DFT results

K3NaO2 (space group Ibam), element: Na | PBEsol, harmonic | root-mean-square displacement of Na along one axis at 298 K by PBEsol: 0.164 Å
K2NaSb (space group F-43m), element: Na | PBEsol, harmonic | root-mean-square displacement of Na along one axis at 298 K by PBEsol: 0.204 Å